Computed values

crystal & symmetry & functional & bulk modulus B [GPa] \\
\hline
olivine-type Mg2SiS4 & Pnma & DFT-r2SCAN & 60 \\
La2GdO3 & P-3m1 & DFT-r2SCAN & 135 \\
Y2Pd5Cu5 & Pmmm & DFT-r2SCAN & 139 \\
As2BaPt & No. 63 & DFT-r2SCAN & 54 \\
olivine Er2S4Zn & - & DFT-r2SCAN & 74 \\
Li2ZnSnTe4 & I-42m & DFT-r2SCAN & 29 \\
HgMg2S4Zn & No. 121 & r2SCAN+rVV10 & 65 \\
MgV2Ru3 & P-3m1 & r2SCAN+rVV10 & 235 \\
AuGeTe & No. 60 & r2SCAN+D4 & 44 \\
Ba24Hf5O36W & No. 147 & DFT-r2SCAN & 84 \\
ZrTaSe4 & P2/m & DFT-r2SCAN & 28 \\
Hf3N8Y5 & No. 166 & DFT-r2SCAN & 209 \\